Relaxed structures from a DFT study of Ge on As's site at the perfect screw dislocation in GaAs (F-43m)

They can include metastable forms and reference structures, such as a clean host or a free molecule. Learned potentials proposed many of the starting structures, and made any amorphous part.

The defect in the dipole's cell (As287Ga288Ge, charge +1), relaxed in r2SCAN:
576
Lattice="21.2493 -19.6576 2.0034 20.655 19.6576 -2.0062 0 0 16.0337" pbc="T T T"
Ga 30.109 10.232 -0.97
As 27.777 9.466 -0.757
Ga 13.836 6.889 -0.675
As 13.842 9.341 -0.747
As 25.471 6.179 -0.566
Ga 16.154 10.177 -0.599
Ga 23.125 10.259 -0.572
As 16.153 12.632 -0.565
Ga 25.429 13.559 -0.597
As 18.511 6.123 -0.507
Ga 20.822 6.962 -0.489
As 20.811 9.419 -0.534
As 23.114 12.717 -0.512
Ga 18.46 13.475 -0.478
Ga 18.539 3.67 -0.358
As 18.439 15.929 -0.329
Ga 20.736 16.783 -0.301
Ga 40.726 0.399 0.022
As 20.662 19.233 -0.032
Ga 5.787 0.484 0.111
Ga 29.996 0.532 0.265
As 25.703 -3.653 0.386
Ga 14.119 -2.954 0.387
As 5.685 2.925 0.387
Ga 35.974 3.616 0.441
Ga 28.021 -2.807 0.458
As 33.685 2.736 0.626
Ga 8 3.699 0.623
As 11.85 -3.88 0.696
As 8.006 6.165 0.736
As 30.406 -6.942 0.834
Ga 11.81 -6.297 0.777
Ga 31.293 6.955 0.91
As 10.335 9.403 0.982
As 31.292 9.415 0.987
As 9.459 -6.968 1.12
Ga 10.326 6.943 1.065
Ga 32.718 -6.149 1.205
As 28.944 6.26 1.221
Ga 12.667 10.17 1.214
As 32.703 -3.679 1.286
As 12.724 2.786 1.332
Ga 28.963 3.836 1.304
Ga 26.618 10.28 1.29
As 15.016 6.089 1.373
Ga 24.307 6.995 1.447
As 17.324 9.377 1.422
As 24.298 9.453 1.416
As 26.615 12.743 1.36
Ga 14.98 13.449 1.427
Ga 7.039 -2.766 1.525
Ga 15.027 3.632 1.523
As 21.994 6.154 1.522
Ga 17.33 6.921 1.475
Ga 19.636 10.215 1.471
As 19.625 12.671 1.521
Ga 21.934 13.513 1.517
As 4.738 -3.638 1.581
Ga 35.025 -2.92 1.581
As 26.671 2.905 1.582
As 10.709 -0.566 1.662
As 19.712 2.851 1.681
Ga 22.016 3.697 1.668
As 21.899 15.967 1.676
As 34.897 -0.471 1.892
Ga 12.941 0.37 1.921
Ga 26.599 0.434 1.917
As 17.501 -0.451 2.027
As 24.332 -0.395 1.99
Ga 2.282 0.439 2.001
Ga 19.794 0.403 1.974
Ga 37.214 0.37 2.004
As 6.956 -0.33 2.095
As 20.006 -16.807 2.297
Ga 22.306 -15.952 2.31
As 22.198 -3.689 2.29
Ga 17.568 -2.904 2.28
Ga 24.5 -2.837 2.327
As 19.922 -6.985 2.448
As 15.268 -3.749 2.408
As 37.171 2.813 2.393
Ga 4.531 3.733 2.409
As 22.284 -13.497 2.45
Ga 17.627 -12.74 2.498
Ga 24.593 -12.659 2.522
Ga 19.933 -9.442 2.499
Ga 15.278 -6.205 2.546
Ga 22.232 -6.143 2.451
As 15.316 -13.577 2.6
As 17.622 -10.281 2.551
As 24.593 -10.2 2.551
As 26.913 -6.899 2.605
As 29.271 -3.618 2.601
Ga 10.609 -2.913 2.616
Ga 26.906 -9.355 2.682
As 9.172 3.016 2.724
Ga 32.49 3.642 2.738
Ga 12.967 -9.476 2.766
As 12.968 -7.025 2.778
Ga 29.244 -6.086 2.781
As 32.48 6.107 2.845
Ga 30.024 0.61 2.859
Ga 30.114 10.249 3.042
Ga 9.073 0.611 3.068
As 11.52 6.11 3.136
As 33.922 -7.04 3.201
Ga 8.288 -6.1 3.188
Ga 11.52 3.642 3.233
Ga 31.578 -2.907 3.345
As 30.139 3.012 3.259
Ga 13.839 6.915 3.338
Ga 27.785 7.014 3.278
As 13.832 9.374 3.268
As 27.783 9.47 3.269
As 8.312 -3.628 3.361
As 25.471 6.187 3.446
Ga 16.151 10.188 3.409
Ga 23.122 10.251 3.437
As 16.145 12.644 3.444
Ga 25.426 13.549 3.404
As 18.504 6.111 3.501
Ga 20.816 6.955 3.517
As 20.808 9.411 3.473
As 23.113 12.708 3.494
Ga 18.455 13.482 3.532
As 36.221 -3.754 3.563
Ga 3.543 -2.833 3.644
As 16.217 2.81 3.586
Ga 25.495 3.73 3.569
Ga 38.519 -2.906 3.692
As 23.189 2.889 3.69
Ga 18.527 3.655 3.651
As 18.427 15.938 3.683
Ga 20.726 16.789 3.713
As 38.459 -0.454 3.946
As 27.918 -0.326 3.886
As 3.386 -0.393 3.989
As 20.956 -0.422 4.002
Ga 16.26 0.371 3.972
Ga 23.232 0.438 3.978
Ga 33.899 0.359 4.042
Ga 40.747 0.401 4
As 20.639 19.239 3.993
As 13.933 -0.48 4.072
Ga 5.652 0.442 4.074
As 23.479 -16.769 4.29
Ga 18.823 -16 4.332
As 18.737 -3.724 4.298
Ga 21.037 -2.873 4.268
As 31.656 -0.56 4.293
Ga 18.76 -6.18 4.448
As 25.697 -3.633 4.391
Ga 14.075 -2.926 4.395
Ga 28.001 -2.762 4.446
As 5.707 2.91 4.397
As 18.802 -13.541 4.481
As 25.76 -13.47 4.532
Ga 21.112 -12.697 4.463
As 21.106 -10.238 4.505
Ga 23.42 -9.397 4.54
As 16.453 -7.018 4.536
As 23.413 -6.937 4.478
Ga 35.982 3.628 4.46
Ga 14.147 -12.76 4.648
Ga 16.457 -9.475 4.572
Ga 25.728 -6.094 4.567
As 33.68 2.778 4.648
Ga 28.073 -12.649 4.702
As 14.147 -10.307 4.72
As 28.076 -10.196 4.707
As 11.742 -3.661 4.682
Ga 7.994 3.836 4.682
As 30.412 -6.962 4.848
Ga 11.758 -6.147 4.778
As 7.985 6.259 4.759
Ga 30.401 -9.416 4.936
Ga 31.286 6.94 4.911
As 10.337 9.416 4.992
As 31.288 9.402 4.99
As 9.45 -6.943 5.138
Ga 10.33 6.959 5.071
Ga 32.765 -6.293 5.197
As 28.963 6.166 5.24
As 32.805 -3.878 5.274
Ga 28.97 3.699 5.349
Ga 12.664 10.185 5.252
Ga 26.605 10.291 5.298
As 12.717 2.735 5.37
As 15.012 6.07 5.378
As 17.323 9.373 5.425
As 24.293 9.449 5.426
As 26.599 12.743 5.373
Ga 14.98 13.445 5.448
Ga 7.059 -2.809 5.499
Ga 15.025 3.606 5.54
As 21.988 6.156 5.53
Ga 17.326 6.914 5.482
Ga 24.3 6.99 5.458
Ga 19.637 10.214 5.477
As 19.63 12.672 5.524
Ga 21.941 13.517 5.521
As 4.745 -3.654 5.581
Ga 35.075 -2.957 5.586
As 26.651 2.922 5.589
Ga 9.037 0.558 5.674
As 19.711 2.851 5.687
Ga 22.014 3.701 5.673
As 21.912 15.974 5.676
As 35.135 -0.508 5.93
Ga 26.745 0.478 5.868
As 17.495 -0.459 5.975
As 6.831 -0.387 6.024
As 24.437 -0.377 5.99
Ga 2.276 0.439 6.048
Ga 19.776 0.4 5.954
Ga 37.377 0.372 6.014
Ga 12.845 0.329 6.137
As 20.008 -16.809 6.301
Ga 22.307 -15.959 6.313
As 22.212 -3.678 6.306
Ga 17.558 -2.909 6.275
Ga 24.516 -2.823 6.345
As 15.259 -3.758 6.389
As 37.195 2.807 6.395
Ga 4.528 3.732 6.391
As 22.287 -13.502 6.457
Ga 17.629 -12.735 6.51
Ga 24.596 -12.66 6.531
Ga 19.937 -9.437 6.511
As 19.929 -6.979 6.462
Ga 15.275 -6.214 6.541
Ga 22.24 -6.137 6.463
As 15.317 -13.57 6.619
As 17.624 -10.276 6.564
As 24.59 -10.204 6.559
As 26.902 -6.923 6.608
As 29.228 -3.646 6.585
Ga 12.961 -9.482 6.74
Ga 26.907 -9.381 6.684
As 12.958 -7.025 6.726
As 9.167 2.872 6.656
Ga 29.223 -6.103 6.781
Ga 10.607 -3.014 6.829
Ga 32.439 3.636 6.785
As 31.646 -0.585 6.898
As 32.462 6.103 6.856
Ga 30.108 10.233 7.048
As 10.691 -0.588 7.085
As 11.505 6.103 7.139
Ga 8.267 -6.107 7.21
Ga 31.57 -3.009 7.163
Ga 11.475 3.641 7.207
As 33.912 -7.022 7.266
As 30.127 2.869 7.334
Ga 13.836 6.887 7.341
Ga 27.778 7.021 7.251
As 13.843 9.34 7.268
As 27.776 9.468 7.261
As 8.269 -3.648 7.402
Ga 16.155 10.176 7.417
Ga 23.125 10.259 7.445
Ga 25.429 13.559 7.421
As 18.511 6.123 7.511
As 25.47 6.18 7.452
Ga 20.821 6.963 7.528
As 20.811 9.419 7.483
As 16.154 12.631 7.452
As 23.114 12.718 7.505
Ga 18.461 13.473 7.538
As 36.216 -3.761 7.602
Ga 3.56 -2.825 7.645
As 16.24 2.816 7.603
Ga 25.491 3.723 7.603
Ga 38.513 -2.91 7.715
As 23.182 2.888 7.695
Ga 18.539 3.67 7.659
As 18.44 15.928 7.687
Ga 20.738 16.782 7.715
Ga 33.802 0.317 7.859
Ga 23.231 0.436 7.949
As 38.451 -0.463 8.016
As 3.487 -0.38 8.001
As 20.934 -0.417 7.994
As 27.789 -0.388 7.964
Ga 16.423 0.38 7.976
Ga 40.73 0.399 8.038
As 20.666 19.232 7.982
As 14.183 -0.503 8.06
Ga 5.789 0.485 8.127
As 23.473 -16.766 8.303
Ga 18.834 -15.992 8.341
As 18.722 -3.718 8.303
Ga 21.024 -2.869 8.272
Ga 30 0.557 8.325
As 25.703 -3.652 8.403
Ga 14.118 -2.954 8.405
As 5.686 2.925 8.404
As 18.809 -13.538 8.489
As 25.763 -13.469 8.544
Ga 21.117 -12.696 8.469
As 21.108 -10.24 8.513
Ga 23.42 -9.4 8.549
As 16.439 -7.013 8.545
As 23.413 -6.944 8.489
Ga 18.751 -6.176 8.455
Ga 28.02 -2.809 8.493
Ga 35.976 3.601 8.454
Ga 16.446 -9.473 8.582
Ga 25.727 -6.107 8.576
As 33.671 2.727 8.628
Ga 8 3.7 8.639
Ga 14.132 -12.75 8.66
Ga 28.069 -12.627 8.746
As 14.126 -10.285 8.728
As 28.076 -10.177 8.733
As 11.85 -3.88 8.713
Ga 11.81 -6.297 8.795
As 8.007 6.166 8.752
Ga 30.408 -9.404 8.948
As 30.405 -6.941 8.853
Ga 31.292 6.951 8.927
As 10.334 9.403 8.999
As 31.292 9.411 9.003
As 9.458 -6.967 9.138
Ga 10.326 6.943 9.081
Ga 32.714 -6.14 9.215
As 28.944 6.253 9.234
Ga 12.666 10.172 9.225
As 32.695 -3.66 9.311
As 12.723 2.786 9.349
Ga 28.963 3.83 9.312
Ga 26.617 10.281 9.308
As 15.016 6.09 9.39
As 17.324 9.377 9.439
As 24.297 9.454 9.434
As 26.615 12.744 9.378
Ga 14.98 13.45 9.442
Ga 7.039 -2.766 9.543
Ga 15.027 3.632 9.54
As 21.993 6.155 9.539
Ga 17.33 6.921 9.492
Ga 24.306 6.996 9.464
Ga 19.636 10.215 9.488
As 19.624 12.671 9.538
Ga 21.933 13.513 9.534
As 4.738 -3.637 9.599
Ga 35.03 -2.927 9.596
As 26.672 2.903 9.596
As 10.708 -0.566 9.68
As 19.713 2.851 9.699
Ga 22.016 3.698 9.685
As 21.898 15.967 9.694
As 34.893 -0.484 9.923
Ga 12.941 0.371 9.939
Ga 26.621 0.432 9.924
As 17.501 -0.451 10.044
As 24.347 -0.395 10.002
Ga 2.285 0.439 10.017
Ga 19.794 0.403 9.992
Ga 37.214 0.368 10.019
As 6.956 -0.33 10.112
As 20.006 -16.808 10.314
Ga 22.307 -15.953 10.327
As 22.199 -3.689 10.307
Ga 17.568 -2.905 10.298
Ga 24.502 -2.837 10.346
As 15.268 -3.75 10.425
As 37.166 2.809 10.413
Ga 4.531 3.733 10.425
As 22.283 -13.497 10.467
Ga 17.623 -12.747 10.515
Ga 24.594 -12.659 10.539
Ga 19.931 -9.445 10.516
As 19.922 -6.986 10.465
Ga 22.231 -6.144 10.467
As 15.309 -13.588 10.616
As 17.619 -10.286 10.568
As 24.593 -10.2 10.568
As 26.914 -6.899 10.623
Ga 15.278 -6.206 10.563
As 29.276 -3.616 10.623
Ga 10.608 -2.913 10.633
Ga 26.906 -9.355 10.7
As 9.172 3.016 10.741
Ga 12.967 -9.478 10.782
As 12.968 -7.027 10.795
Ga 29.245 -6.084 10.801
Ga 32.484 3.63 10.773
Ga 30.069 0.593 10.914
As 32.48 6.098 10.86
Ga 9.072 0.611 11.085
Ga 30.114 10.247 11.059
As 33.921 -7.038 11.21
Ga 8.288 -6.099 11.206
Ga 11.519 3.643 11.25
As 11.52 6.111 11.153
As 30.134 3.003 11.269
Ga 27.787 7.011 11.292
As 13.831 9.377 11.281
As 27.784 9.467 11.285
As 8.311 -3.627 11.379
Ga 31.58 -2.877 11.381
Ga 13.838 6.917 11.353
Ga 16.15 10.19 11.426
Ga 25.425 13.549 11.421
As 18.504 6.112 11.518
As 25.472 6.186 11.462
Ga 20.816 6.955 11.534
As 20.808 9.412 11.49
Ga 23.122 10.251 11.454
As 16.142 12.645 11.461
As 23.112 12.708 11.511
Ga 18.452 13.483 11.549
As 36.22 -3.756 11.582
As 16.217 2.811 11.603
Ga 25.497 3.729 11.585
Ga 38.518 -2.907 11.707
Ga 3.542 -2.833 11.661
As 23.191 2.888 11.706
Ga 18.527 3.655 11.668
As 18.424 15.938 11.7
Ga 20.723 16.789 11.73
As 27.93 -0.333 11.897
As 38.463 -0.456 11.958
As 3.385 -0.393 12.007
As 20.962 -0.422 12.017
Ga 16.26 0.371 11.989
Ga 23.241 0.437 11.989
Ga 40.75 0.4 12.012
As 20.636 19.239 12.009
As 13.933 -0.48 12.089
Ga 33.879 0.338 12.077
Ga 5.651 0.441 12.091
As 23.479 -16.77 12.307
Ga 18.819 -16.003 12.349
As 18.738 -3.724 12.314
Ga 21.038 -2.873 12.284
As 25.697 -3.635 12.407
Ga 14.075 -2.926 12.411
As 31.649 -0.569 12.366
As 5.707 2.91 12.414
As 18.799 -13.544 12.499
As 25.76 -13.471 12.549
Ga 21.11 -12.699 12.48
As 21.104 -10.24 12.522
As 23.411 -6.939 12.495
Ga 18.76 -6.181 12.464
Ga 28.006 -2.774 12.474
Ga 35.975 3.623 12.483
Ga 16.456 -9.478 12.589
Ga 23.418 -9.399 12.556
As 16.452 -7.02 12.552
Ga 25.726 -6.096 12.584
Ga 14.146 -12.766 12.667
Ga 28.072 -12.65 12.719
As 14.146 -10.311 12.737
As 28.075 -10.198 12.725
As 11.742 -3.661 12.699
As 33.677 2.766 12.676
Ga 7.993 3.836 12.7
Ga 11.758 -6.147 12.795
As 7.985 6.258 12.776
As 30.412 -6.964 12.866
Ga 31.289 6.936 12.93
Ga 30.4 -9.417 12.953
As 10.337 9.416 13.009
As 31.289 9.399 13.005
Ga 10.33 6.959 13.089
As 9.45 -6.945 13.154
Ga 32.767 -6.295 13.209
As 32.807 -3.891 13.29
As 28.965 6.163 13.253
Ga 12.665 10.185 13.269
Ga 26.606 10.289 13.313
As 12.717 2.736 13.387
Ga 28.972 3.696 13.373
As 15.011 6.073 13.394
As 17.322 9.374 13.442
As 24.293 9.448 13.443
As 26.599 12.742 13.389
Ga 7.058 -2.809 13.516
As 21.988 6.155 13.547
Ga 17.325 6.915 13.499
Ga 24.301 6.989 13.474
Ga 19.636 10.215 13.494
As 19.628 12.673 13.541
Ga 14.978 13.449 13.466
Ga 21.94 13.517 13.538
As 4.744 -3.654 13.598
Ga 35.069 -2.95 13.603
As 26.651 2.92 13.605
Ga 15.024 3.608 13.556
Ga 9.037 0.558 13.691
As 19.712 2.851 13.703
Ga 22.016 3.701 13.688
As 21.91 15.975 13.694
Ga 26.754 0.476 13.883
As 17.497 -0.459 13.99
As 35.141 -0.508 13.959
As 6.829 -0.387 14.042
As 24.443 -0.379 14.004
Ga 19.779 0.4 13.967
Ga 37.374 0.367 14.023
Ga 2.274 0.439 14.065
Ga 12.845 0.33 14.154
As 20.005 -16.81 14.318
Ga 22.305 -15.961 14.329
As 22.212 -3.679 14.322
Ga 17.559 -2.909 14.291
As 15.26 -3.759 14.406
Ga 24.517 -2.825 14.361
As 37.192 2.805 14.416
Ga 4.527 3.731 14.408
As 22.285 -13.505 14.473
Ga 17.627 -12.737 14.528
Ga 24.594 -12.664 14.547
Ga 19.936 -9.438 14.528
As 19.928 -6.979 14.478
Ga 22.239 -6.137 14.479
As 15.316 -13.573 14.638
As 17.623 -10.277 14.581
As 24.586 -10.209 14.575
As 26.895 -6.932 14.624
Ga 15.275 -6.215 14.558
As 29.233 -3.661 14.595
Ga 26.902 -9.387 14.701
As 12.958 -7.026 14.742
As 9.167 2.872 14.673
Ga 12.962 -9.483 14.756
Ga 29.212 -6.109 14.796
Ga 10.607 -3.014 14.845
Ga 32.437 3.631 14.82
As 32.463 6.102 14.876
Ge 31.637 -0.597 14.954
As 10.691 -0.588 15.102
Ga 8.267 -6.107 15.226
Ga 31.578 -2.985 15.172
Ga 11.475 3.641 15.224
As 11.505 6.103 15.156
As 33.912 -7.024 15.282
Ga 27.78 7.017 15.268
As 8.269 -3.649 15.419
As 30.119 2.877 15.363
As 36.212 -3.758 15.62
As 16.24 2.816 15.618
Ga 25.493 3.721 15.621
Ga 38.507 -2.909 15.732
Ga 3.558 -2.825 15.662
As 23.182 2.888 15.712
Ga 33.741 0.307 15.878
As 38.449 -0.461 16.032
As 3.485 -0.38 16.019
As 20.934 -0.417 16.009
As 27.768 -0.382 15.996
Ga 16.424 0.38 15.991
Ga 23.232 0.435 15.962
As 14.184 -0.503 16.076
As 23.471 -16.767 16.32
As 18.722 -3.718 16.32
Ga 21.025 -2.869 16.288
Ga 18.83 -15.993 16.358
As 18.809 -13.538 16.506
Ga 21.116 -12.697 16.485
As 21.108 -10.24 16.53
As 23.411 -6.945 16.506
Ga 18.751 -6.176 16.472
As 25.762 -13.47 16.56
Ga 16.447 -9.472 16.599
Ga 23.419 -9.401 16.566
As 16.44 -7.012 16.562
Ga 25.725 -6.108 16.591
Ga 14.131 -12.749 16.679
As 14.126 -10.284 16.745
As 28.076 -10.179 16.75
Ga 28.068 -12.628 16.763
Ga 30.407 -9.404 16.966
